| Compound | Space group | Case | Functional | Remark | Electron affinity [eV] |
|---|---|---|---|---|---|
| B$_{2}$O$_{16}$PtS$_{4}$ | P-1 | (-111) surface, O (out of BO) termination above O, B (out of BO) and 4 O, from the bulk band edges | HSE06 | - | 3.91 |
| Ba$_{3}$O$_{3}$S$_{4}$V$_{2}$ | P6$_{3}$ | (10-11) surface, BaS termination above V, from the bulk band edges | r²SCAN | - | 3.29 |
| PtSbY | F-43m | (100) surface, half a plane of Pt termination above YSb, from the bulk band edges | r²SCAN | - | 3.43 |
| BaO$_{4}$Te | P2$_{1}$/c | (10-2) surface, BaO termination above O, from the bulk band edges | r²SCAN | - | 2.50 |
| Cd$_{2}$SeTe$_{3}$Zn$_{2}$ | C2 | (11-1) surface, ZnTe termination above CdTe, from the bulk band edges | r2SCAN+rVV10 | - | 4.22 |
| AsMgPSn | Cc | (001) surface, half a plane of AsP termination above MgSn, from the bulk band edges | r2SCAN+rVV10 | - | 4.12 |
| BBrC$_{3}$CsF$_{9}$ | P2$_{1}$3 | (100) surface, F termination above 2 F, F and CF, from the bulk band edges | r²SCAN | - | 1.10 |
| Ga$_{2}$O$_{4}$Sr | P2$_{1}$/c | (001) surface, 3 O termination above O, from the bulk band edges | r²SCAN | - | 2.88 |
| LaMn2O5 | Pbam | (010) surface, ending in 2 O over La, from the bulk band edges | HSE06 | - | 4.46 |
| α-O$_{7}$P$_{2}$Sr$_{2}$ | - | (001) surface, O (out of 3 O) termination above P, O, 2 O (out of 3 O) and Sr, from the bulk band edges | r²SCAN | - | 2.79 |
| ordered Ga$_{0.25}$Al$_{1.75}$O$_{3}$ | R-3 | (10-11) surface, 4 O termination above 4 Al, from the bulk band edges | HSE06 | - | 0.62 |
| Ho$_{2}$S$_{4}$Zn | Pnma | (001) surface, Zn termination above half a plane of S, S and 4 Ho, from the bulk band edges | HSE06 | 4f levels left out | 3.36 |
| KLi2BO3 | Pnma | (010) surface, ending in Li over O, from the bulk band edges | HSE06 | - | -0.06 |
| F$_{3}$Mn | C2/c | (11-1) surface, F termination above 2 F, from the bulk band edges | HSE06 | - | 7.06 |
| Mn$_{2}$S$_{4}$Sn | Cmmm | (201) surface, Mn2S4Sn termination above Mn2S4Sn, from the bulk band edges | HSE06 | - | 4.66 |
| FeO$_{8}$SbSr$_{4}$ | Cmmm | (010) surface, 2 O termination above 2 Sr, from the bulk band edges | r2SCAN+U | - | 1.21 |